DFT results

GFN1-xTB (tight binding) gives Ga6PN5 in P31m (biaxial ε∥ = +0.5%, (0001) plane) a volume of 14.5 Å³/atom.

PBEsol predicts that MgCuP in Pnma (biaxial ε∥ = +2%, (100) plane) has a longest distance from P to its first shell of neighbours of 2.774 Å and a strain normal to the (100) plane of -1.090 %.